wurtzite AlSb (10-10) (space group #186), 3.8 Å slab by HSE06@PBE => valence band maximum below the vacuum level 5.55 eV; vs measured: AlSb (phase not stated): ionisation energy = 5.22 eV (photothreshold)
orthorhombic Mo2S3Se (space group #31), neutral molybdenum-site vacancy (next to 3 S and 3 Se), 24-atom simulation cell by PBE+D3(BJ) => mean radial displacement of the defect's first coordination shell (positive outward) -0.060 Å, maximum atomic displacement in the host lattice 0.429 Å
tetragonal HfZrO4 (hafnium zirconium oxide) (space group #113), (001) slab, 12.9 Å slab by PBE (remark: doubtful: it includes the strain energy of another functional's geometry) => E_surf 1.62 J/m²
AlN (aluminum nitride), slab model of the (110) surface, thickness of about 11 Å, with substitution of the outermost Al by B by HSE06 => E_vac − E_CBM 4.84 eV
BiBr3 (space group C2/m) by PBE0 => calculated electronic band gap 4.05 eV
tetragonal Y-Pt-Ga compound YPtGa3 (100) (space group #119), 6.1 Å slab by PBEsol => WF 3.98 eV
1T-HfS2 (space group #164), substitutional bromine impurity at the sulfur site, -3% biaxial strain in the (0001) plane, 1/18 doping by MACE-MPA-0+D3(BJ) (machine-learned potential) => substitution energy E_sub -0.16 eV
In2SeS (space group R3m) by PET-MAD-S 1.6+D3(BJ) (machine-learned potential) => elastic constant C44 10.19 GPa